Calculated properties

At the DFT-PBEsol level, Ag substituting for Cu in MnCuGa in P63/mmc (1 in 12) shows a substitution energy of 0.76 eV.

At the DFT (r2SCAN) level, the (100) surface of TiIrAu in C2/m (4.4 Å film) shows a work function of 4.66 eV.

At the DFT (r2SCAN) level, a Ga_B center in B2 Cu1 Rh5 Sc2 in P4/mbm (site fraction 1/8) shows a lattice constant a of 9.211 Å, a lattice constant c of 3.120 Å, a mean distance from the doped site to its 6 nearest neighbours of 2.397 Å and a change in volume per atom of 2.277 %.

According to MACE-MPA-0 (machine-learned potential), Fe2 Ni3 Pt2 in C2/m has a volume of 12.9 Å³ per atom.

At the WC level, Fe6 Ge1 Si1 Sn1 in P-6 shows a density of states within about 0.4 eV of the Fermi level of 0.790 states/eV per atom, a spin polarisation near the Fermi level of -68.09 %, a largest spin moment on one atom of 2.277 μB and an energy of mixing from Fe6SiGe2 and Fe6SiSn2 in the P-62m structure of 7.174 meV/atom.

At the PBEsol+DMFT level, the (100) surface of Fe2PdNi2 in P4/mbm (6.7 Å film) shows a largest lasting moment of a d shell in the paramagnet of 2.790 μB and a largest instantaneous moment of a d shell of 2.901 μB.

According to DFT (r2SCAN), the Cu2 O1(100) surface in Cmcm (3.7 Å thick film) has a mean distance to the nearest neighbour of 1.805 Å, a distance between the film's outermost nuclei of 2.958 Å and a shortest distance between two atoms of 1.790 Å.

At the hybrid DFT (HSE06) level, a La_Th center in Ba1 K2 S4 Th1 in P2/m (site fraction 1/4) shows a theoretical widest gap near the Fermi level of 3.362 eV and a theoretical gap between filled and empty levels of 0.000 eV.

At the hybrid DFT (HSE06) level, a Mo_Ni center in Hf1 Ni2 Si2 in I4/mmm (site fraction 1/10) shows a density of states within about 0.4 eV of the Fermi level of 0.366 states/eV per atom.

According to DFT (LDA), the Al1 Cu7(11-20) surface in R-3m (3.9 Å thick film) (remark: doubtful: it includes the strain energy of another functional's geometry) has a surface energy of 1.86 J/m².

According to SG4, a Ge_In center (site 2 of 6) in ordered In0.75Ga0.25As0.875Sb0.125 in Cm (site fraction 1/18) (remark: doubtful: it includes the strain energy of another functional's geometry) has a substitution energy of 0.79 eV.

At the DFT (LDA) level, the Mo1 Ni2 Si2(100) surface in P4/mbm (6.7 Å thick film) (remark: doubtful: it includes the strain energy of another functional's geometry) shows a surface energy of 2.64 J/m².

According to BEEF-vdW, a V_Cu× center (10-fold site) in Cu2 Te1 in Cmcm (calculated in a cell of 36 atoms) has a density of states within about 0.4 eV of the Fermi level of 0.417 states/eV per atom.

At the DFT-PBEsol level, Rh4PtAl5 in P4/mmm (remark: without LO-TO splitting) shows a top optical phonon of 401 cm⁻¹.

At the MACE-MPA-0 (machine-learned potential) level, C5 Mo2 Si3 in Imm2 shows a shear modulus (Hill average) of 74.25 GPa, a Young's modulus (Hill average) of 193.0 GPa, a highest zone-centre vibration of the computed cell of 642.2 cm⁻¹, a Poisson's ratio (Hill average) of 0.299, a longitudinal speed of sound in a polycrystal of 7.313 km/s and a transverse speed of sound in a polycrystal of 3.912 km/s.

According to DFT (LDA), CuPtF6 in R-3 has a net moment of 0.12 μB per atom.

According to hybrid DFT (HSE06), the Al2 Ga3 N2 P3(100) surface in I-4m2 (5.4 Å thick film) has an ionization potential of 4.92 eV.

According to hybrid DFT (HSE06), a neutral Cu interstitial in Y4Sc3InN8 in R3m (48-atom cell) has a theoretical widest gap near the Fermi level of 1.231 eV and a theoretical gap between filled and empty levels of 0.000 eV.

At the DFT-PBEsol level, Fe3 V1 in Fmmm (remark: doubtful) shows a density of 8.015 g/cm³, a mean distance to the nearest neighbour of 2.401 Å and a mean distance from Fe to its 12 nearest neighbours of 2.530 Å.

According to HSEsol, the (001) surface of TaNiGe in Pnma (7.1 Å film) has a density of states within about 0.2 eV of the Fermi level of 0.508 states/eV per atom.

According to PET-OMAD-S (machine-learned potential), the Ca3 Se4 Sn1(110) surface in P4/mmm (8.8 Å thick film) has a surface energy of 0.38 J/m².

At the DFT (r2SCAN) level, Al1 Pt3 Y2 in P63/mmc shows a density of states within about 0.4 eV of the Fermi level of 0.461 states/eV per atom.

At the DFT-PBEsol level, a Si_Ge center in Ge1 Ir2 La1 in I41/amd (x_Si = 25%) shows a density of states within about 0.4 eV of the Fermi level of 0.412 states/eV per atom.

According to DFT (r2SCAN), a Si_Ga center (site 3 of 3) in Al1 Ga5 P6 in P-4m2 (site fraction 1/20) has a lattice constant a of 3.871 Å, a lattice constant c of 16.18 Å, a mean distance from the doped site to its 4 nearest neighbours of 2.279 Å and a change in volume per atom of -0.486 %.